Computed values

* trigonal Cr2MoVN4 (P3m1), P3m1-ordered, unlike-pair fraction 9%: RPA@r2SCAN total energy with respect to the P-6m2 configuration with 18% unlike-atom pairs 33.15 meV atom⁻¹
* trigonal CrV2WN4 (P3m1), P3m1-ordered, unlike-pair fraction 9%: MS0 (remark: doubtful: it includes the strain energy of another functional's geometry) total energy with respect to the P-6m2 configuration with 18% unlike-atom pairs 9.405 meV atom⁻¹